Calculated properties

According to r2SCAN, the (010) surface of LaVOSe2 (C2/m) (7.8 Å film) has an electron affinity χ of 3.89 eV.

According to WC, a hexagonal HfMoAs(10-10) slab (No. 189) (12.2 Å film) (remark: doubtful: it includes the strain energy of another functional's geometry) has a surface energy of 2.29 J/m2.

As measured, Sn3O4 (phase not stated) has an optical gap of 2.62 eV (hydrothermally grown microspheres). At the HSE06 level, an orthorhombic tritin tetroxide(100) slab (No. 55) (18.2 Å film) shows a calculated band gap of 1.57 eV.

As measured, ZrO2 (phase not stated) has an electron affinity of 2.4 eV. At the HSE06 level, the (010) surface of ZrO2 (C2/m) (7.4 Å film) shows an electron affinity χ of 2.13 eV.

At the r2SCAN level, rhombohedral RuNiCu2 (No. 160) shows an average volume per atom of 11.9 Å3/atom.

According to MS0, Zr substituting for Hf in HfMoN (P4/nmm) (12.5% Zr) has a D(E) averaged from about 0.4 eV below to about 0.4 eV above EF of 0.384 states/eV per atom.

According to r2SCAN, Ga_{In} (next to 2 In, 6 La and 4 Rh) in monoclinic La2Rh2In3 (No. 12) (8.33% Ga) has an a-axis length of 10.33 Å, a unit-cell parameter b of 4.455 Å, a lattice parameter c of 7.680 Å, a mean distance between the dopant and its 12 nearest neighbours of 3.099 Å and a change in average atomic volume of -1.161 %.

According to LDA, cubic Y2CuGa (No. 225) has a D(E) averaged from about 0.2 eV below to about 0.2 eV above EF of 0.824 states/eV per atom and a Fermi velocity averaged over the Fermi surface of 2.265 10⁵ m/s.